Simulation summary

Al2NbNi (#119) | r²SCAN | average DOS within approximately ±0.4 eV of the Fermi level 0.793 states/eV per atom
Sc6NiTe2 (P31m) | vdW-DF-cx | average DOS within approximately ±0.4 eV of the Fermi level 1.092 states/eV per atom